Formula  Space group  System  Method  Result
orthorhombic NiGe(1 0 0) surface  -  8.0 Å slab  r2SCAN  work function 4.8 eV
MgCd2SSe2  Imm2  under -1.2% of biaxial strain in the (001) plane (on the ordered crystal's own axes)  PBE  lattice constant a 4.209 Å; lattice constant b 12.64 Å; lattice constant c 6.128 Å